Computed values

NiGaCm3S7 (space group P63, hexagonal)
functional: r2SCAN
ΔE_hull: 0.0 meV/atom
cohesive energy: 4.98 eV per atom
volumetric mass density: 7.14 g cm⁻³
total magnetization: 0.00 μB per formula unit
formation energy per atom including spin-orbit coupling: -1.673 eV per atom

TlLaZnTe3 (space group Cmcm)
functional: r²SCAN+rVV10
ΔE_hull: 31 meV/atom
cohesive energy: 3.66 eV per atom
volumetric mass density: 6.49 g cm⁻³
formation energy per atom including spin-orbit coupling: -0.998 eV per atom